DFT-HSE06 run on K4GeSe4 (P-43n), Tb on K's site, site 24i at 0.09 0.35 0.87 (remark: further charges may be stable; 4f levels left out) finished: transition level (+2/0) above Ev = 1.95 eV, transition level (+2/0) below Ec = 1.28 eV, transition level (0/-2) above Ev = 2.77 eV, transition level (0/-2) below Ec = 0.46 eV
DFT-HSE06 run on InSb2S4Cl (C2/m), Sn on Sb's site, site 4i at 0.45 0 0.22 (remark: further charges may be stable) finished: transition level (+1/-1) above Ev = 0.67 eV, transition level (+1/-1) below Ec = 1.53 eV
DD-RSH-CAM run on Ga1 Nb1 O4 (No. 12), O-site vacancy, site 4i at 0.14 0 0.02 finished: transition level (+2/0) above Ev = 4.61 eV, transition level (+2/0) below Ec = 1.89 eV, acceptor ionization energy (0/-1) = 4.72 eV, acceptor level (0/-1) below Ec = 1.78 eV
r2SCAN with HSE06 band edges run on Ti3Sn7O20 (Cmmm), F on O's site, site 8o at 0.2 0 0.3 (remark: further charges may be stable) finished: donor level (+1/0) above Ev = 3.19 eV, donor ionization energy (+1/0) = 0.51 eV
r2SCAN+rVV10 with HSE06 band edges run on Se4 Sn1 Zn2 (No. 82), Li substitutional on Zn, site 2a at 0 0 0 finished: acceptor ionization energy (0/-1) = 0.07 eV, acceptor level (0/-1) below Ec = 1.70 eV
r2SCAN with HSE06 band edges run on rock-salt ScN (Fm-3m), Si on N's site (remark: further charges may be stable) finished: donor level (+1/0) above Ev = 0.64 eV, donor ionization energy (+1/0) = 0.28 eV, acceptor ionization energy (0/-1) = 0.87 eV, acceptor level (0/-1) below Ec = 0.05 eV
DD-RSH-CAM run on As2 Zn1 (No. 14), Ge substitutional on As, site 4e at 0.39 0.58 0.72 finished: acceptor ionization energy (0/-1) = 0.03 eV, acceptor level (0/-1) below Ec = 0.90 eV
DFT-HSE06 run on β-LiAsSe2, N substitutional on Se, site 4a at 0.26 0.29 0.28 finished: transition level (+1/-1) above Ev = 0.51 eV, transition level (+1/-1) below Ec = 0.78 eV
DFT-HSE06 run on ordered SnTe0.5S1.5 (No. 12), Sb substitutional on Sn, site 4g at 0 0.25 0 finished: donor level (+1/0) above Ev = 0.51 eV, donor ionization energy (+1/0) = 0.55 eV, acceptor ionization energy (0/-1) = 0.68 eV, acceptor level (0/-1) below Ec = 0.38 eV
r2SCAN with HSE06 band edges run on ordered Hg0.5Cd0.5O (No. 12), Hg-on-Cd antisite (remark: The perfect crystal gains by a distortion that a defect or a carrier set off in another calculation, so it is probably unstable at 0 K, and these numbers are for the undistorted form) finished: donor level (+1/0) above Ev = 0.33 eV, donor ionization energy (+1/0) = 1.61 eV
DFT-HSE06 run on Cd1 Cs1 Se3 Y1 (No. 63), Y-site vacancy (remark: further charges may be stable) finished: transition level (+1/-1) above Ev = 0.94 eV, transition level (+1/-1) below Ec = 2.20 eV, transition level (-1/-3) above Ev = 1.47 eV, transition level (-1/-3) below Ec = 1.67 eV
DFT-HSE06 run on MgSiP2 (Pna21), interstitial Si finished: double donor level (+2/+1) above Ev = 1.42 eV, double donor level (+2/+1) below Ec = 1.12 eV, double acceptor level (-1/-2) above Ev = 2.20 eV, double acceptor level (-1/-2) below Ec = 0.34 eV